formula	symmetry	case	functional	remark	effective E_a of diffusion by the Ta vacancy mechanism at 300 °C, basal plane, sum of formation and migration energies [eV]	effective activation energy for divacancy-mediated diffusion in the basal plane at 300 °C (formation + migration) [eV]	effective activation energy for Ta interstitial-mediated diffusion in the basal plane at 300 °C (formation + migration) [eV]
Ta₂Si	I4/mcm	Ta-rich by 0.2 at.%	PBEsol + dilute-defect thermodynamics	the same calculation in r2SCAN missed its lab check on diffusion in compounds	6.77	5.53	7.49